Calculated properties

LiAl4InS4Se4 (space group P-42m) by GGA-PBEsol -> energy of mixing from LiIn5S4Se4 and LiAl5S4Se4 in the P-42m structure -10.66 meV/atom